We ran rev-vdW-DF2 on RuO adsorbed on the Al/Ru-terminated RuAl(110) surface (remark: some starts fell apart, so it may be short-lived) and found that its minimum Ru(ads)-Ru(surf) bond distance is 2.38 angstrom, its shortest Ru–Al bond length between adsorbate and surface is 2.67 angstrom and its intramolecular Ru–O bond length of the adsorbed species is 1.70 angstrom.

We ran HSE06-D3(BJ)//r2SCAN+rVV10 on the reaction Cu(N2H4)2* + Cl* → Cu vacancy + CuCl(N2H4)2(g) at a top Cu atom (originally bonded to 3 Cl) on CuCl(110) facet (lateral cell area of 1.60 nm²) (remark: not checked against measurements; the whole slab distorted, so it may not be the real surface) and found that its etch product desorption energy is 2.54 eV.

We ran rev-vdW-DF2 on the band of the twist of CH2 bonded to two C (mixed with the rock of CH2 bonded to C and N; the lower in wavenumber of 2 such; one mode per cell) at the reacting site after the step O-H* + SiMe3(NC4H8) → O-SiMe2(NC4H8)* + CH4 on Q³ α-cristobalite SiO2(101) surface (4.9 SiOH nm⁻²) (lateral cell size 1.6 nm²) (remark: not checked against measurements; the product may have lower forms) and found that its integrated IR absorption intensity per cell, polarised along the surface normal is 0.2 km/mol.

We ran r2SCAN on interstitial H in amorphous In-Ti oxide (In:Ti = 5:1) (charge +1, as a hydroxyl whose O is bonded to Ti at 1.98 Å, In at 2.07 Å, with the next O 1.99 Å from H) (remark: a learned potential made the glass; this method's wavenumbers just missed their lab check) and found that its ω(O-H), harmonic stretch is 3482 cm^-1, its R_O-H is 0.978 angstrom and its Bader charge on H is 0.63 e.